Calculated properties

Task: estimate the r²SCAN on HSE06 geometries result for the Mg_Si-B_Si complex in 4H-SiC (4H polytype, charge 0, spin 3/2, on the quasi-cubic site of Si and the quasi-cubic site of Si, about C1 symmetry, nucleus: Si with 4 C at 1.88 to 1.90 Å, 1.88 Å from the atom with the most spin) (remark: the ground state is unsure; the isotropic part lacks core polarization).
Answer: isotropic ²⁹Si hyperfine coupling a 11.3 MHz and axial ²⁹Si hyperfine coupling b (A∥ = a + 2b) -0.42 MHz

Q: What does PBEsol on HSE06 geometries give for the Co_Hf defect in zircon-type HfSiO4 (charge 0, spin 5/2, about Cs symmetry, nucleus: Si with 4 O at 1.58 to 1.66 Å, 3.3 Å from the atom with the most spin) (remark: the isotropic part lacks core polarization)?
A: The isotropic ²⁹Si hyperfine coupling a is 3.70 MHz and the axial ²⁹Si hyperfine coupling b (A∥ = a + 2b) is -0.28 MHz.

Task: estimate the r²SCAN on HSE06 geometries result for the Ti_Si-Si_N complex in β-Si3N4 (P6_3/m, no. 176) (charge 0, spin 1/2, on the N site with 3 Si at a mean 1.73 Å, about Cs symmetry, nucleus: Si with 3 N at 1.85 to 1.99 Å, part of the defect, 2.64 Å from the atom with the most spin) (remark: the isotropic part lacks core polarization).
Answer: isotropic ²⁹Si hyperfine coupling a 5.16 MHz and axial ²⁹Si hyperfine coupling b (A∥ = a + 2b) -2.77 MHz

Task: estimate the DD-PBE0 on HSE06 geometries result for Ni on Si's site in zinc-blende SiGe (F-43m) (an ordered alloy, charge +1, spin 1/2, about C3v symmetry, nucleus: Si with 4 Ge at 2.39 to 2.41 Å, 3.94 Å from the atom with the most spin, mean of 3 alike) (remark: sensitive to the k-mesh; the isotropic part lacks core polarization).
Answer: isotropic ²⁹Si hyperfine coupling a -17.8 MHz and axial ²⁹Si hyperfine coupling b (A∥ = a + 2b) -4.61 MHz

Task: estimate the DD-PBE0 on HSE06 geometries result for the Zr_Hf-Si_Hf complex in HfO2 (Pca2_1, no. 29) (charge -1, spin 1/2, about C1 symmetry, nucleus: Si with 3 O at 1.68 to 1.71 Å, part of the defect and with the most spin) (remark: the electron may be partly the host's own; the isotropic part lacks core polarization).
Answer: isotropic ²⁹Si hyperfine coupling a -1760 MHz and axial ²⁹Si hyperfine coupling b (A∥ = a + 2b) -57.7 MHz

Task: estimate the DD-PBE0 on HSE06 geometries result for the Sn_Si-As_Si complex in low quartz (SiO2) (charge 0, spin 1/2, about C1 symmetry, nucleus: Si with 4 O at 1.60 to 1.63 Å, 3.18 Å from the atom with the most spin) (remark: this charge is never the stable one; the isotropic part lacks core polarization).
Answer: isotropic ²⁹Si hyperfine coupling a -4.70 MHz and axial ²⁹Si hyperfine coupling b (A∥ = a + 2b) -2.18 MHz

Task: estimate the PBEsol on HSE06 geometries result for Si on In's site next to interstitial H in zinc-blende InP (F-43m) (charge +1, spin 1/2, about C3v symmetry, nucleus: Si with 1 H at 1.75 Å and 3 P at 2.27 Å, part of the defect, 3.33 Å from the atom with the most spin) (remark: this charge is never the stable one; the isotropic part lacks core polarization).
Answer: isotropic ²⁹Si hyperfine coupling a -336 MHz and axial ²⁹Si hyperfine coupling b (A∥ = a + 2b) -38.0 MHz

Task: estimate the r²SCAN on HSE06 geometries result for La on Zr's site in ZrSiO4 (I41/amd) (charge 0, spin 1/2, about C1 symmetry, nucleus: Si with 4 O at 1.61 to 1.66 Å, 2.86 Å from the atom with the most spin) (remark: the defect's images may have set the spin's place; the isotropic part lacks core polarization).
Answer: isotropic ²⁹Si hyperfine coupling a 13.5 MHz and axial ²⁹Si hyperfine coupling b (A∥ = a + 2b) -0.50 MHz

Task: estimate the DD-PBE0 on HSE06 geometries result for the Se_Si-Al_Si complex in Si-I (charge 0, spin 1/2, about C3v symmetry, nucleus: Si with 3 Si at 2.34 Å and 1 Se at 2.50 Å, with the most spin, mean of 3 alike) (remark: probably depends on the cell's size; the isotropic part lacks core polarization).
Answer: isotropic ²⁹Si hyperfine coupling a -24.2 MHz and axial ²⁹Si hyperfine coupling b (A∥ = a + 2b) -12.1 MHz

Task: estimate the HSE06 result for the Si_Hf-N_O complex in ordered Hf0.5Zr0.5O2 (Pc, no. 7) (polar orthorhombic phase, Hf and Zr in alternate (001) planes, charge 0, spin 1/2, on the O site with 2 Hf and 1 Zr at a mean 2.11 Å, about C1 symmetry, nucleus: Si with 4 O at 1.68 to 1.98 Å and 1 N at 1.83 Å, part of the defect, 1.83 Å from the atom with the most spin) (remark: this charge is never the stable one; the isotropic part lacks core polarization).
Answer: isotropic ²⁹Si hyperfine coupling a 41.1 MHz and axial ²⁹Si hyperfine coupling b (A∥ = a + 2b) 0.85 MHz

Q: What does PBEsol on HSE06 geometries give for the Cr_Si defect in sinoite (Si2N2O) (charge +1, spin 1/2, about C1 symmetry, nucleus: Si with 1 O at 1.61 Å and 3 N at 1.70 to 1.77 Å, 3.0 Å from the atom with the most spin) (remark: the isotropic part lacks core polarization)?
A: The isotropic ²⁹Si hyperfine coupling a is -30.5 MHz and the axial ²⁹Si hyperfine coupling b (A∥ = a + 2b) is -2.44 MHz.

Task: estimate the r²SCAN on HSE06 geometries result for the V_Y-Si_Y complex in C-type Y2O3 (charge -1, spin 1/2, on the Y site with 6 O at a mean 2.28 Å and the Y site with 6 O at a mean 2.28 Å, about C1 symmetry, nucleus: Si with 4 O at 1.65 to 1.69 Å, part of the defect, 3.04 Å from the atom with the most spin) (remark: this charge is never the stable one; the isotropic part lacks core polarization).
Answer: isotropic ²⁹Si hyperfine coupling a 3.25 MHz and axial ²⁹Si hyperfine coupling b (A∥ = a + 2b) -0.46 MHz

Task: estimate the DD-PBE0 on HSE06 geometries result for the Si_Zr-Nb_Zr complex in m-ZrO2 (charge 0, spin 1/2, about C1 symmetry, nucleus: Si with 4 O at 1.64 to 1.72 Å, part of the defect, 3.8 Å from the atom with the most spin) (remark: the isotropic part lacks core polarization).
Answer: isotropic ²⁹Si hyperfine coupling a -3.49 MHz and axial ²⁹Si hyperfine coupling b (A∥ = a + 2b) -0.40 MHz